DFT results

When Ti6PdSb2 (space group P-62m) is calculated with r2SCAN, the stiffness matrix element C11 is 221 GPa, the stiffness matrix element C12 is 106 GPa, the stiffness matrix element C13 is 89.5 GPa, the stiffness matrix element C33 is 173 GPa and the stiffness matrix element C44 is 78.2 GPa.
We ran r2SCAN on Ni5InSb (space group P4/mmm) and found that its CIELAB lightness is 83, its CIELAB a* is 1, its colour coordinate b* is 9 and its C* is 9.
We ran r2SCAN on YRhGe2 (space group R-3m) and found that its electron occupation of the 4d subshell per yttrium atom is 2.2, its occupied Y 4d band centre relative to EF is -2.76 eV, its electron occupation of the 4d subshell per rhodium atom is 8.4, its occupied Rh 4d band centre relative to EF is -2.82 eV, its electron occupation of the 4s subshell per germanium atom is 1.3 and its occupied Ge 4s band centre relative to EF is -9.11 eV.
When Sr4Pt2Zn3 (space group C2/m) is calculated with r2SCAN, the Sr 4d contribution to N(EF) in states per eV per Sr atom is 0.65, the Pt 5d contribution to N(EF) in states per eV per Pt atom is 0.15 and the Zn 3d contribution to N(EF) in states per eV per Zn atom is 0.006.
We ran r2SCAN on Cu3Si (space group P63/mmc) and found that its interband part of Im ε(ω) at a photon energy of 3 eV is 13 and its interband part of Im ε(ω) at a photon energy of 5 eV is 7.9.
We ran r2SCAN on Mg5Rh2Ag (space group Pbam) and found that its mean Mg Bader volume is 6.2 Å³, its mean Rh Bader volume is 36.5 Å³ and its mean Ag Bader volume is 30.3 Å³.
We ran r2SCAN on BaHg4F12 (space group Im-3m) and found that its ħω_p is 2.63 eV, its root-mean-square Fermi velocity is 4.22 ×10⁵ m/s and its ρλ is 30.3 ×10⁻¹⁶ Ω m².
When Ca2Pt3AgAl4 (space group P-4m2) is calculated with r2SCAN, the Fermi-level density of states is 0.52 per eV per atom.
When Bi5Sn2O12 (space group C2/m) is calculated with r2SCAN, the average partial charge on bismuth by Bader partitioning is 2.00 e, the average partial charge on tin by Bader partitioning is 2.53 e and the average partial charge on oxygen by Bader partitioning is -1.26 e.
When EuSnF7 (space group P21/c) is calculated with r2SCAN, the size of the spin moment per europium atom with spin-orbit interaction included is 5.84 μ_B and the net μ_spin (SOC) is 5.98 μB per formula unit.
When La2CoCu (space group P4/mmm) is calculated with r2SCAN, the cell volume per atom is 23.5 A^3/atom.
When Ti3Fe4Ge4 (space group Immm) is calculated with r2SCAN, the main component Vzz of the EFG tensor at Fe is -2.37 ×10²¹ V/m² and the electric field gradient asymmetry η at the iron nucleus is 0.21.